{"formula": "CH₅B₉Br₅Cs", "sg": "P4/nmm, no. 129", "xc": "r2SCAN+rVV10", "distance to the next valence band [eV]": 0.00}